DFT results

Q: What does r²SCAN give for BiPbZr20Sb12N2 [P31m]?
A: The shear elastic modulus is 41 GPa and the modulus of elasticity in tension is 110 GPa.

Q: What does r²SCAN give for ordered Sn0.5Ge0.5O2 [I4_1md]?
A: The calculated band gap is 1.92 eV.